First-principles data

1. anatase TiO2, Ge_Ti: DD-RSH-CAM emission FWHM at 300 K for electron capture in charge state +1 0.81 eV
2. zinc-blende GaP (space group F-43m), interstitial W: DD-RSH-CAM (remark: a lower state may be missing; this method missed its lab check on levels) emission FWHM at 300 K for electron capture in charge state +1 0.23 eV
3. alpha-Al2O3 (space group R-3c), interstitial C: hybrid DFT (HSE06) (remark: a lower state may be missing; this method missed its lab check on levels) spectral width of the emission at T = 300 K (h⁺ capture, initial q = -1) 1.00 eV
4. 3C-SiC (space group F-43m), Pd_Si: DD-RSH-CAM emission FWHM at 300 K for electron capture in charge state +1 0.39 eV
5. Al7BN8 (space group Cm), Zn on B's site, an ordered alloy: DD-RSH-CAM (remark: a lower state may be missing; this method missed its lab check on levels) emission FWHM at 300 K for electron capture in charge state 0 0.62 eV
6. ScAl7N8 (space group Cm), Ni on Sc's site, an ordered alloy: DD-RSH-CAM (remark: this method missed its lab check on levels) emission FWHM at 300 K for electron capture in charge state 0 0.67 eV
7. ZnInGaO4 (space group R3m), Cd on Ga's site: hybrid DFT (HSE06) (remark: not checked against measurements) emission FWHM at 300 K for electron capture in charge state 0 0.53 eV
8. alpha-Ga2O3 (space group R-3c), Ti_Ga: hybrid DFT (HSE06) (remark: this method missed its lab check on levels) spectral width of the emission at T = 300 K (h⁺ capture, initial q = 0) 0.72 eV